## hydroxylated α-Al2O3(0001), with 15.3 bridging OH per nm², band of the Al-O stretch of OH bonded to two Al (5 modes per cell) at the reacting site before the step O-H* + O-HfCl3* → (O)2HfCl2* + HCl (earlier: HfCl4 binds at O-H and loses Cl as HCl), 1.4 nm² cell
r2SCAN+rVV10 results
remark: such values missed their lab check in r2SCAN+rVV10; less sure, as it couples to atoms that were held
ω_harm (lowest mode of the band): 671 cm^-1
highest harmonic frequency in the band: 711 cm^-1
harmonic wavenumber for polarization perpendicular to the surface: 703 cm^-1
harmonic wavenumber for an electric field parallel to the surface: 697 cm^-1

## otherwise H-passivated (110) surface of Ge, band of the bend of GeH bonded to three Ge (2 modes per cell) beside the reacting site before the step SiH2Cl2(g) → SiHCl2* + H* (at two bonded surface atoms (bare Ge and bare Ge)), cell covering 1.4 square nanometres
r2SCAN+rVV10 results
ω_harm (lowest mode of the band): 566 cm^-1
highest harmonic frequency in the band: 580 cm^-1

## α-cristobalite SiO2(101) with 4.9 single silanols per nm², band of the Hf-O stretch of OH bonded to Hf (mixed with the bend of OH bonded to Hf; the 3rd highest in wavenumber of 3 such; 2 modes per cell) at the reacting site before the step Hf-O-H* + TiCl4 → Hf-O-TiCl3* + HCl (earlier: HfCl4 binds at O-H and loses Cl as HCl, then H2O replaces the grafted group's Cl with OH, releasing HCl (three times)), 1.6 nm² cell
r2SCAN+rVV10 results
remark: such values missed their lab check in r2SCAN+rVV10
ω_harm (lowest mode of the band): 536 cm^-1
highest harmonic frequency in the band: 551 cm^-1
harmonic wavenumber for polarization perpendicular to the surface: 538 cm^-1
harmonic wavenumber for an electric field parallel to the surface: 546 cm^-1